First-principles data

HSE predicts that CrF6La (Fm-3m) has a calculated band gap of 6.01 eV.

r²SCAN+rVV10 predicts that NbNi2SeTe2 (P21/m) has a real relative permittivity (n² − k²) at 633 nm of 8.3 and an Im(ε) at 633 nm of 15.

r²SCAN predicts that NbMo4Cr (P4/mmm) has a mean Bader basin volume V_Bader of Nb of 14.5 Å3, a mean Bader basin volume V_Bader of Mo of 16.5 Å3 and a mean Bader basin volume V_Bader of Cr of 12.2 Å3.

r²SCAN gives Sr4PtO6 (R-3c) an electron density-of-states effective mass of 11 m0, a NC (300 K) of 8.6e+20 cm^-3, an energy distance from the lowest conduction band to the next of 0.00 eV, a mh of 3.2 m0, a mh* (DOS) of 4.2 m0 and an effective density of states in the valence band at 300 K of 2.2e+20 cm^-3.